Computed values

crystal  space group  case  functional  mean outward shift of the defect site's first shell of neighbours [Å]  largest shift of a host atom [Å]
trigonal Cd3S2Se  P3m1  neutral vacancy on the S sublattice (VS) (site 2 of 2), 24-atom cell  PBE  -0.179  0.738